First-principles data

| Crystal | Space group | Case | Method | Remark | Dislocation binding energy for a Fermi level 0.23 eV above the valence band maximum, positive if attractive [eV] | Dislocation binding energy for a Fermi level 0.73 eV above the valence band maximum, positive if attractive [eV] |
|---|---|---|---|---|---|---|
| silicon | Fd-3m | Cr_Si at the 60° perfect dislocation, Burgers vector 1/2⟨110⟩, line along ⟨110⟩, glide plane (111), core structure: glide set, with a 5/7 ring and its core atoms paired along the line, one defect per 15.4 Å of line | HSE06 on r2SCAN geometries | the same calculation in r2SCAN missed its lab check | 1.43 | 1.43 |